Simulation summary

[r2SCAN] Si2ON2 in Cmc21, (110) surface, ending in SiN over O, from the bulk band edges: ionization potential = 7.1 eV
[r2SCAN+U] PbNiF6 in R-3, (01-12) surface, ending in F over 2 F, from the bulk band edges: ionization potential = 9.8 eV
[HSE06] PrHF10B2(001) slab in P2_1/m, outermost layer half a plane of F, subsurface F, from the bulk band edges (remark: 4f levels left out): ionization potential = 12.5 eV
[HSE06] ZnMg3Se4(211) slab in P-43m, outermost layer half a plane of Mg2Se2, subsurface MgZnSe2, from the bulk band edges: ionization potential = 7.3 eV
[HSE06] Ni2Sc2O7 in Fd-3m, (100) surface, ending in half a plane of Ni2Sc2 over O, from the bulk band edges: ionization potential = 7.9 eV
[HSE06] CaGeSiO5(011) slab in C2/c, outermost layer O, subsurface 2 O and CaO, from the bulk band edges: ionization potential = 8.2 eV
[HSE06] MoCr2Sr3O9(01-11) slab in P-3m1, outermost layer Sr3O3, subsurface Cr2MoO6, from the bulk band edges: ionization potential = 4.0 eV
[HSE06] GaAgGeO4(100) slab in I-4, outermost layer O, subsurface O and AgGaGe, from the bulk band edges: ionization potential = 8.7 eV
[r2SCAN+rVV10] AlInZnTe3Se(001) slab in P1, outermost layer half a plane of In, subsurface 2 Te, from the bulk band edges: ionization potential = 5.1 eV
[HSE06] RbCON4H(001) slab in P-1, outermost layer 2 N, subsurface RbN, from the bulk band edges: ionization potential = 5.8 eV
[r2SCAN] NbScMg2O6(11-20) slab in R3, outermost layer O, subsurface 2 O, from the bulk band edges: ionization potential = 7.3 eV
[r2SCAN+rVV10] Nd(NH2SO3)3·2H2O(010) slab in P-1, outermost layer 3 H, subsurface NH2O, O, N, O, H, HSO, O, S, O and NHSO, from the bulk band edges (remark: 4f levels left out): ionization potential = 7.2 eV
[r2SCAN+rVV10] Ba2GdCl7 in P21/c, (001) surface, ending in Cl over Ba, Cl and Cl, from the bulk band edges: ionization potential = 6.9 eV
[HSE06] cubic perovskite SrCsF3(210) slab, outermost layer CsF, subsurface SrF2, from the bulk band edges: ionization potential = 7.9 eV
[r2SCAN] IrCa3SrO6(010) slab in C2, outermost layer 2 Sr, subsurface 2 O, from the bulk band edges: ionization potential = 2.4 eV
[HSE06] FeSi-type RuGe(111) slab, outermost layer Ge, subsurface Ru, from the bulk band edges: ionization potential = 4.5 eV
[r2SCAN] Na2KBN2(101) slab in I4/mmm, outermost layer half a plane of K, subsurface Na, from the bulk band edges: ionization potential = 2.0 eV
[HSE06] CdCu2GeSe3S(010) slab in Cm, outermost layer CdGeSeS, subsurface CuSe, from the bulk band edges: ionization potential = 5.5 eV
[r2SCAN+rVV10] ZnBaGeSe4(010) slab in Ama2, outermost layer half a plane of Ba, subsurface Se, from the bulk band edges: ionization potential = 4.2 eV
[r2SCAN] Cu2AgPS4(010) slab in Pmn2_1, outermost layer 2 S, subsurface 2 Cu, from the bulk band edges: ionization potential = 5.3 eV
[r2SCAN] TaLaO4(110) slab in C2/c, outermost layer LaO, subsurface O, from the bulk band edges: ionization potential = 5.1 eV
[r2SCAN] AgAsSe2(10-14) slab in R-3m, outermost layer AgAsSe2, subsurface AgAsSe2, from the bulk band edges: ionization potential = 4.4 eV
[r2SCAN+rVV10] In2GeTe(001) slab in I-42d, outermost layer half a plane of In, subsurface GeTe, from the bulk band edges: ionization potential = 4.6 eV
[r2SCAN+rVV10] BiSbTe3(0001) slab in R3m, outermost layer Te, subsurface Bi, from the bulk band edges: ionization potential = 5.0 eV
[r2SCAN+rVV10] In2BaP2(0001) slab in P6_3/mmc, outermost layer In, subsurface P, from the bulk band edges: ionization potential = 4.5 eV
[r2SCAN] Mn2InCr3Se8 in R-3m, (10-10) surface, ending in half a plane of Cr2Se4 over Se, from the bulk band edges: ionization potential = 5.6 eV
[r2SCAN] K2InCl5·H2O(210) slab in Pnma, outermost layer H, subsurface KClO, from the bulk band edges: ionization potential = 7.0 eV
[r2SCAN] Cu2MgP2O8(100) slab in P1, outermost layer half a plane of Cu, subsurface O, O and Cu, from the bulk band edges: ionization potential = 6.7 eV
[r2SCAN+rVV10] YNa3Br6(10-1) slab in P2_1/c, outermost layer Br, subsurface Br, from the bulk band edges: ionization potential = 7.6 eV
[HSE06] Sb3AsTe6(10-2) slab in P2_1/m, outermost layer Te, subsurface Te and Te, from the bulk band edges: ionization potential = 4.8 eV
[HSE06] InGeTe3(10-13) slab in P-31m, outermost layer Te, subsurface Te, half a plane of Ge, Te, In, Te and Te, from the bulk band edges: ionization potential = 5.6 eV
[HSE06] Hg2MgS3(010) slab in Cmc2_1, outermost layer S, subsurface MgHg2S2, from the bulk band edges: ionization potential = 6.6 eV